First-principles data

ZnInGaHfN4 (Pm) | optB86b-vdW | atomic volume 13.6 Å³/atom
Hg2Ge2P3Sb (C2) | DFT-PBEsol | Sb-site bond length averaged over the 4 nearest neighbours 2.679 angstrom
ScIrRh6 (No. 225) | v2-sregTM | electronic density of states near the Fermi level (within about 0.2 eV) 0.902 states/eV per atom
ordered ScP0.25Sb0.75 (No. 65) | DFT-r2SCAN | ρ 5.048 g/cm³ | mean nearest-neighbour distance 2.812 angstrom | cell parameter a 8.159 angstrom | lattice constant b 11.49 angstrom | unit cell dimension c 4.043 angstrom | P-site bond length averaged over the 6 nearest neighbours 2.757 angstrom
YV2Al4 (No. 139), at the lattice parameters of YNb2Al4 | LDA (VWN) | electronic density of states near the Fermi level (within about 0.2 eV) 0.667 states/eV per atom
Ta2NbSb (Ama2) | DFT (LDA) (remark: doubtful: it includes the strain energy of another functional's geometry) | ΔHf -0.15 eV atom⁻¹
2H-SiC, (11-20) in-plane biaxial strain of +1.6% | GFN1-xTB (tight binding) | strain energy 8.121 meV atom⁻¹ | ⟨σ∥⟩ (tension positive) 7.069 GPa
Ni3Sn4 (C2/m) | DFT-HSE06 | electronic density of states near the Fermi level (within about 0.2 eV) 0.294 states/eV per atom
ordered InP0.8Sb0.2 (No. 8), +3% strain along [100], no Poisson relaxation | DFT-HSE06 | calculated Eg (direct) 0.467 eV | strain energy 8.769 meV atom⁻¹ | uniaxial normal stress (compression negative) 3.357 GPa
MgCd2HgSe4 (I-42m), +1.2% biaxial strain in the (001) plane | OFR2 | strain energy 0.899 meV atom⁻¹ | ⟨σ∥⟩ (tension positive) 0.464 GPa
Sc2InN3 (No. 47) | PET-OMAD-S (machine-learned potential) | Hill shear modulus 127.3 GPa | Hill Young's modulus EH 312.9 GPa | polycrystalline Poisson's ratio ν (Hill average) 0.229 | longitudinal wave speed cL in a polycrystal 7.855 km/s | polycrystalline shear wave velocity 4.657 km/s | elastic Debye temperature θD 677.7 K
B4P2AsSb (No. 115) | HISS | second-order elastic constant C13 73.48 GPa | second-order elastic constant C33 322.9 GPa | second-order elastic constant C44 166.6 GPa | polycrystalline Poisson's ratio ν (Hill average) 0.139 | theoretical Vickers hardness (Hv, empirical model) 22.31 GPa | longitudinal wave speed cL in a polycrystal 8.659 km/s